First-principles data

- MgCrB₄ [No. 119]: DFT-r2SCAN reflectance dip wavelength 390 nm, dip reflectance 38 %
- Ba₂Ag₃InBi₄ [No. 115]: r²SCAN+rVV10 imaginary part of the interband dielectric function at 3 eV 13, imaginary part of the interband dielectric function at 5 eV 5.6